Computed values

The reaction O-AlEt2* + NH2 → O-AlEt(CH2CH2)* + NH3 (hydrogen abstraction by a radical; following O-H* + AlEt3 → O-AlEt2* + C2H6; the grafted Al is bonded to one O and one OH of the surface) on α-cristobalite SiO2(101) with 4.9 single silanols per nm² (1.63 nm² cell) was studied in r²SCAN+rVV10, where its E<sub>HOMO</sub> (slab, vs. vacuum, after reaction, any gas product removed) equals -3.80 eV, its energy of the slab's lowest unoccupied state relative to the vacuum level after reaction and removal of any gas-phase product equals -1.64 eV and its Δμ<sub>z</sub> per cell (z outward, surface after the step minus surface before, any gaseous product removed) equals 0.00 e Å.
The etch step (*Si)3Si• + PF5(g) → (*Si)3SiF + PF4(g) (the dangling bond taking F from PF5) on slab of Si(111) whose top-layer atoms are each capped with one H (simulation box with 1.15 nm² in-plane area) was studied in r²SCAN+rVV10 (remark: its k-points omit Γ, so the gap may be too wide), where its vacuum-aligned HOMO level of the starting slab equals -5.06 eV, its lowest unoccupied level of the slab relative to the vacuum level before reaction equals -3.96 eV and its highest occupied eigenvalue of the reacted slab, referenced to the vacuum level, with no gas-phase products present equals -5.25 eV.